Calculated properties

Formula & Case & Method & Remark & Segregation energy at the most stable site, relative to a substitutional site in bulk W (negative = favorable segregation) [eV] \\
\hline
Ti impurity at the Σ9 (114)[1-10] symmetric tilt grain boundary in body-centered cubic W & one solute atom per 0.85 nm² & DFT-r2SCAN & this method missed its lab check & -0.48 \\